antimony interfacial diffusion at the coincidence-lattice interface of Rh(111) against Al-terminated Al₂O₃(0001) in its α phase, lattices matched 3:1 by surface cells, in-plane rotation 30°, Al₂O₃ lattice strained to fit by -2.2% and -2.2% by DFT-PBEsol (remark: the same calculation in r2SCAN missed its lab check; an idealized interface; the cell's two interfaces act on each other across the thin layer) → ΔE_sub of Sb relative to the most stable Sb state there 0.00 eV, energy of substitutional Sb paired with an Rh-site vacancy, relative to the lowest-energy Sb state there 0.49 eV